We ran r²SCAN on Cu1 F8 Hg1 Li2 (space group No. 12) and found that its average Bader volume of Li is 3.1 Å^3, its average Bader volume of Cu is 7.7 Å^3, its average Bader volume of Hg is 16.1 Å^3 and its average Bader volume of F is 13.8 Å^3.

When Ga1 Pd2 Sr2 (space group No. 43) is calculated with r²SCAN, the average Bader volume of Sr is 20.5 Å^3, the average Bader volume of Pd is 28.0 Å^3 and the average Bader volume of Ga is 24.4 Å^3.

When Ti2CoNiRh2Al2 (space group P-4m2) is calculated with r²SCAN, the average Bader volume of Ti is 9.2 Å^3, the average Bader volume of Co is 15.3 Å^3, the average Bader volume of Ni is 15.3 Å^3, the average Bader volume of Rh is 22.3 Å^3 and the average Bader volume of Al is 6.6 Å^3.

We ran r²SCAN+U on Ag1 Cd1 Cl6 Mn1 (space group No. 163) and found that its average Bader volume of Ag is 18.2 Å^3, its average Bader volume of Cd is 15.9 Å^3, its average Bader volume of Mn is 10.2 Å^3 and its average Bader volume of Cl is 27.6 Å^3.

We ran r²SCAN on Ag3 Ca3 Mg2 (space group No. 193) and found that its average Bader volume of Ca is 17.0 Å^3, its average Bader volume of Mg is 9.6 Å^3 and its average Bader volume of Ag is 43.1 Å^3.

When Ag1 Bi2 O8 Pu1 (space group No. 12) is calculated with r²SCAN, the average Bader volume of Ag is 16.2 Å^3, the average Bader volume of Bi is 18.2 Å^3, the average Bader volume of Pu is 13.5 Å^3 and the average Bader volume of O is 14.8 Å^3.

We ran r²SCAN+U on Ba2 O6 W1 Y1 (space group No. 84) and found that its average Bader volume of Ba is 22.8 Å^3, its average Bader volume of Y is 11.8 Å^3, its average Bader volume of W is 9.5 Å^3 and its average Bader volume of O is 13.8 Å^3.

We ran r²SCAN on BaAuInAl2 (space group I4mm) and found that its average Bader volume of Ba is 26.6 Å^3, its average Bader volume of Au is 35.7 Å^3, its average Bader volume of In is 30.7 Å^3 and its average Bader volume of Al is 14.8 Å^3.

When Ir1 Mg8 Sn2 (space group No. 71) is calculated with r²SCAN, the average Bader volume of Mg is 7.6 Å^3, the average Bader volume of Ir is 63.5 Å^3 and the average Bader volume of Sn is 54.1 Å^3.

We ran r²SCAN on CaLa2GaO (space group P4/mmm) and found that its average Bader volume of Ca is 15.0 Å^3, its average Bader volume of La is 25.7 Å^3, its average Bader volume of Ga is 40.8 Å^3 and its average Bader volume of O is 13.2 Å^3.

We ran r²SCAN on CaZn3(CO3)4 (space group R32) and found that its average Bader volume of Ca is 12.0 Å^3, its average Bader volume of Zn is 8.8 Å^3, its average Bader volume of C is 2.9 Å^3 and its average Bader volume of O is 12.9 Å^3.

When At1 Bi2 Gd1 O4 (space group No. 123) is calculated with r²SCAN, the average Bader volume of Gd is 14.1 Å^3, the average Bader volume of Bi is 20.9 Å^3, the average Bader volume of O is 13.8 Å^3 and the average Bader volume of At is 43.0 Å^3.

When MoNi4Cu2 (space group Cmmm) is calculated with r²SCAN, the average Bader volume of Mo is 13.0 Å^3, the average Bader volume of Ni is 11.3 Å^3 and the average Bader volume of Cu is 11.2 Å^3.

When As2 Bi1 Li1 O7 (space group No. 5) is calculated with r²SCAN, the average Bader volume of Li is 3.4 Å^3, the average Bader volume of Bi is 18.0 Å^3, the average Bader volume of As is 7.7 Å^3 and the average Bader volume of O is 15.7 Å^3.

We ran r²SCAN on CaAgZn10 (space group Pmmm) and found that its average Bader volume of Ca is 13.9 Å^3, its average Bader volume of Ag is 21.3 Å^3 and its average Bader volume of Zn is 16.1 Å^3.

When Al2 Fe1 Ni5 (space group No. 55) is calculated with r²SCAN, the average Bader volume of Fe is 11.2 Å^3, the average Bader volume of Ni is 13.6 Å^3 and the average Bader volume of Al is 5.3 Å^3.